Calculated properties

Crystal  Space group  System  Functional  Result
trigonal Ga4Al2N3P3  P3m1  under 6 GPa  GGA-PBEsol  ΔV/V -4.643 %
tetragonal Sc2TaVO8  I-4  +3% (001) biaxial strain  AM05  theoretical min. direct gap 2.478 eV